Computed values

Ti₄TaN₄ [I4/m], dilute limit of Cu doping by DFT-r2SCAN → Cu solution enthalpy 2.13 eV, copper solution energy E_sol at saturation 2.21 eV, V(cell with one Cu solute) − V(pristine cell) -1.6 Å^3, solution enthalpy difference (at saturation minus from the element) 0.08 eV